Cu1.875Ag1.125PS4 in Pmn2_1, random alloy / DFT-r2SCAN / avg. NN spacing (Ag–S) 2.52 Å / avg. NN spacing (Cu–S) 2.31 Å
Ca3Ga2Si3O12 in Ia-3d, (110) surface, ending in half a plane of Ga2O2 over O, 2 O, CaSi, 2 O, CaSi, 2 O, CaSi, 2 O, O, Ga2O2 and O, from the bulk band edges / DFT-HSE06 / electron affinity (EA) 1.6 eV